crystal & space group & functional & DOS near EF (about ±0.4 eV) [states/eV per atom] \\
\hline
HfZrH4 & C2/m & DFT-r2SCAN & 0.198 \\